Calculations on a surface O atom (bonded to 3 Mo, and to Ti of the adsorbate; 0.1 Å above the adsorbate-free surface's top heavy atom; one of 2 alike) beside intact adsorbed Ti(NMe2)4 on Mo(110), with half a layer of O in threefold hollows (2×1) (coverage 0.89 per nm²) with RPBE ΔSCF on r2SCAN+rVV10 geometries (remark: its lab check passed, but had no case like this; at best metastable, as a reacted form is lower) yield an O 1s core-level binding energy (CLBE, Fermi-level reference, aligned to one measured peak) of 530.40 eV.
Calculations on a surface O atom (bonded to Ga, and to Ga of the adsorbate; accepting an H bond from O; 0.6 Å below the adsorbate-free surface's top heavy atom) beside the adsorbed product of the step O-Ga(NMe2)2* + H2O → O-Ga(NMe2)(OH)* + HNMe2 (earlier: Ga(NMe2)3 monomer binds at O-H and loses NMe2 as HNMe2) on amorphous InGaZnO4 bearing 6.9 OH groups per square nanometer (coverage 0.86 × 10¹⁴ cm⁻²) with r2SCAN ΔSCF on r2SCAN+rVV10 geometries (remark: its lab check passed, but had no case like this; one small patch, and a learned potential made the glass; the surface is metastable, as it has a lower form; the product may have lower forms) yield an O 1s binding energy (referenced to the vacuum level of the adsorbate-free surface, calibrated to one measured line) of 534.96 eV, an O 1s core-level shift with respect to the substrate line of 0.41 eV, an O 1s CLS in the initial-state approximation, relative to the substrate peak of -0.12 eV and a relaxation contribution to the O 1s chemical shift with respect to the substrate peak of 0.53 eV.
Calculations on a surface O atom (bonded to H and Si, and to Zr of the adsorbate; level with the adsorbate-free surface's top heavy atom) beside the adsorbed product of the step O-Zr(NEtMe)3* + O3 → O-Zr(NEtMe)2(NMeCHMe-OOOH)* (earlier: Zr(NEtMe)4 binds at O-H and loses NEtMe as HNEtMe) on α-cristobalite SiO2(101) surface with 4.9 single silanol groups per nm² (coverage 0.61 × 10¹⁴ cm⁻²) with PBEsol ΔSCF on r2SCAN+rVV10 geometries (remark: its lab check passed, but had no case like this; the product may have lower forms) yield an O 1s binding energy (referenced to the vacuum level of the adsorbate-free surface, calibrated to one measured line) of 538.74 eV and an O 1s core-level shift with respect to the substrate line of 0.80 eV.
Calculations on a surface O atom (bonded to H and Ta, and to Ti of the adsorbate; donating an H bond to O; 1.1 Å below the adsorbate-free surface's top heavy atom) beside the adsorbed product of the step O-Ti(OiPr)3* + H2O → O-Ti(OH)(OiPr)2* + iPrOH (earlier: Ti(OiPr)4 binds at O-H and loses OiPr as iPrOH) on amorphous Ta2O5 with 4.7 OH per nm² (coverage 0.79 per nm²) with HSE06 ΔSCF on r2SCAN+rVV10 geometries (remark: its lab check passed, but had no case like this; one small patch, and a learned potential made the glass; the surface is metastable, as it has a lower form; the product may have lower forms) yield an O 1s binding energy (referenced to the vacuum level of the adsorbate-free surface, calibrated to one measured line) of 536.12 eV and an O 1s core-level shift with respect to the substrate line of 0.81 eV.